Calculated properties

CoMn2Mo2V [C2/m, no. 12] by PET-OMat-S (machine-learned potential) → S-wave velocity of the polycrystalline material 3.188 km/s, Debye temperature derived from elastic moduli 456.1 K
PbSSc6Sn [P3m1, no. 156] by MACE-MPA-0 (machine-learned potential) → S-wave velocity of the polycrystalline material 2.465 km/s, Debye temperature derived from elastic moduli 289.7 K
Li4Ba2As3P [Amm2] by DFT-PBEsol → S-wave velocity of the polycrystalline material 2.902 km/s, Debye temperature derived from elastic moduli 344.0 K
Co4Hf3Zn2Zr [C2, no. 5] by PET-OMat-S (machine-learned potential) → S-wave velocity of the polycrystalline material 1.961 km/s, Debye temperature derived from elastic moduli 263.3 K
As2CdIn2P2Sn [Fmm2, no. 42] by DFT-PBEsol → S-wave velocity of the polycrystalline material 2.302 km/s, Debye temperature derived from elastic moduli 256.3 K
HfNi4Si4TiZr [Imm2, no. 44] by DFT-HSE06 → S-wave velocity of the polycrystalline material 4.012 km/s, Debye temperature derived from elastic moduli 555.8 K
ordered V2Al0.75Ga0.25 [Immm, no. 71] by PET-MAD-S 1.6 (machine-learned potential) → S-wave velocity of the polycrystalline material 3.502 km/s, Debye temperature derived from elastic moduli 483.7 K
ordered Al0.75In0.25N [Amm2, no. 38] by PET-MAD-S 1.6 (machine-learned potential) → S-wave velocity of the polycrystalline material 4.558 km/s, Debye temperature derived from elastic moduli 659.1 K
Al12CoCu [Cmmm, no. 65] by PET-OMat-S (machine-learned potential) → S-wave velocity of the polycrystalline material 2.718 km/s, Debye temperature derived from elastic moduli 367.8 K
Rb2SrZn2Se3S [Cm] by MACE-MPA-0 (machine-learned potential) → S-wave velocity of the polycrystalline material 1.643 km/s, Debye temperature derived from elastic moduli 175.2 K
Au6Bi3In2Sb [Pm, no. 6] by PET-OMat-S (machine-learned potential) → S-wave velocity of the polycrystalline material 1.097 km/s, Debye temperature derived from elastic moduli 126.5 K
CsSeTeTi [Cc, no. 9] by DFT-r2SCAN → S-wave velocity of the polycrystalline material 1.174 km/s, Debye temperature derived from elastic moduli 114.6 K
CoPt2Cu2 [R-3m] by DFT-r2SCAN → S-wave velocity of the polycrystalline material 2.384 km/s, Debye temperature derived from elastic moduli 336.3 K
Al3As3InP [Pm, no. 6] by DFT-r2SCAN → S-wave velocity of the polycrystalline material 3.248 km/s, Debye temperature derived from elastic moduli 375.5 K
AlIn4P2Sb3 [C2, no. 5] by DFT-PBEsol → S-wave velocity of the polycrystalline material 2.259 km/s, Debye temperature derived from elastic moduli 243.3 K
Hf4N2O3 [C2/m, no. 12] by MACE-MPA-0 (machine-learned potential) → S-wave velocity of the polycrystalline material 2.195 km/s, Debye temperature derived from elastic moduli 313.3 K
ordered Sc2Te0.25Se0.75 [Amm2, no. 38] by PET-OMat-S (machine-learned potential) → S-wave velocity of the polycrystalline material 2.959 km/s, Debye temperature derived from elastic moduli 357.7 K
ordered SrSe0.25Te0.75 [Cmmm, no. 65] by AM05 → S-wave velocity of the polycrystalline material 2.196 km/s, Debye temperature derived from elastic moduli 221.5 K
Co2Pd2Ni [R3m] by DFT-PBEsol → S-wave velocity of the polycrystalline material 2.959 km/s, Debye temperature derived from elastic moduli 427.4 K
AgAl3CoNi [I4/mmm, no. 139] by MACE-MPA-0 (machine-learned potential) → S-wave velocity of the polycrystalline material 2.841 km/s, Debye temperature derived from elastic moduli 400.8 K
CdGeMg4S4Te2 [Cm, no. 8] by PET-MAD-S 1.6 (machine-learned potential) → S-wave velocity of the polycrystalline material 2.586 km/s, Debye temperature derived from elastic moduli 309.1 K
Mg6Zn2Se5STe2 [Fmm2] by SevenNet-0 (machine-learned potential) → S-wave velocity of the polycrystalline material 2.120 km/s, Debye temperature derived from elastic moduli 235.5 K
Al3Au3SSe5 [Cm, no. 8] by HISS → S-wave velocity of the polycrystalline material 1.980 km/s, Debye temperature derived from elastic moduli 236.0 K
KMgRbSnTe4 [I222, no. 23] by DFT-r2SCAN → S-wave velocity of the polycrystalline material 1.574 km/s, Debye temperature derived from elastic moduli 157.4 K